DFT results

Calculations on Mn2IrNi3Ga2 (P-4m2) with LDA yield a μ_orb of the most magnetic element of 0.063 Bohr magnetons, a polycrystalline Poisson's ratio ν (Hill average) of 0.338, a longitudinal wave speed c_L in a polycrystal of 5.406 km/s, a polycrystalline transverse sound velocity of 2.675 km/s and a Debye characteristic temperature from elastic data of 393.5 K.